Calculated properties

Cu2PdSnSe4 (space group I-42m) was studied in DFT-r2SCAN, where its electrons per atom (filled shells, Cu 3d) equals 9.7, its band centre from the Fermi level (filled shells, Cu 3d) equals -2.47 eV, its electrons per atom (filled shells, Pd 4d) equals 9.1, its band centre from the Fermi level (filled shells, Pd 4d) equals -2.44 eV, its electrons per atom (filled shells, Sn 5s) equals 1.4 and its band centre from the Fermi level (filled shells, Sn 5s) equals -7.86 eV.

PbC4NH5S2 (space group P-1, no. 2) was studied in DFT-r2SCAN, where its electrons per atom (filled shells, N 2p) equals 4.0, its band centre from the valence band top (filled shells, N 2p) equals -6.13 eV, its electrons per atom (filled shells, H 1s) equals 0.6, its band centre from the valence band top (filled shells, H 1s) equals -6.78 eV, its electrons per atom (filled shells, Pb 6s) equals 1.9 and its band centre from the valence band top (filled shells, Pb 6s) equals -7.28 eV.

Within DFT-r2SCAN, InNi5As (space group P4/mmm, no. 123) is found to have an electrons per atom (filled shells, Ni 3d) of 8.9, a band centre from the Fermi level (filled shells, Ni 3d) of -1.84 eV, an electrons per atom (filled shells, In 5s) of 1.3, a band centre from the Fermi level (filled shells, In 5s) of -6.92 eV, an electrons per atom (filled shells, In 5p) of 2.5 and a band centre from the Fermi level (filled shells, In 5p) of -3.92 eV.

Ag2FeF5 (space group Immm) was studied in r2SCAN+U, where its electrons per atom (filled shells, Ag 4d) equals 9.9, its band centre from the valence band top (filled shells, Ag 4d) equals -1.09 eV, its electrons per atom (filled shells, Fe 3d) equals 5.5, its band centre from the valence band top (filled shells, Fe 3d) equals -6.76 eV, its electrons per atom (filled shells, F 2p) equals 5.7 and its band centre from the valence band top (filled shells, F 2p) equals -4.22 eV.

Within r2SCAN+rVV10, C28H32O4S2 (space group P-1, no. 2) is found to have an electrons per atom (filled shells, S 3p) of 3.7 and a band centre from the valence band top (filled shells, S 3p) of -4.26 eV.

CeFrTe2 (space group R-3m, no. 166) was studied in r2SCAN+rVV10, where its electrons per atom (filled shells, Ce 5d) equals 1.7, its electrons per atom (filled shells, Ce 4f) equals 1.2, its band centre from the valence band top (filled shells, Ce 4f) equals -0.15 eV, its electrons per atom (filled shells, Te 5s) equals 1.7, its band centre from the valence band top (filled shells, Te 5s) equals -10.49 eV and its electrons per atom (filled shells, Te 5p) equals 4.8.

Within r2SCAN+rVV10, GaMgLa2Se5 (space group Cmc2_1, no. 36) is found to have an electrons per atom (filled shells, La 5d) of 1.8, an electrons per atom (filled shells, La 4f) of 0.2, a band centre from the Fermi level (filled shells, La 4f) of -3.20 eV, an electrons per atom (filled shells, Ga 4s) of 1.2, a band centre from the Fermi level (filled shells, Ga 4s) of -7.99 eV and an electrons per atom (filled shells, Ga 4p) of 1.7.

Bi2Ca2Ba2Se (space group I4/mmm, no. 139) was studied in r2SCAN+rVV10, where its electrons per atom (filled shells, Se 4p) equals 5.4 and its band centre from the valence band top (filled shells, Se 4p) equals -3.68 eV.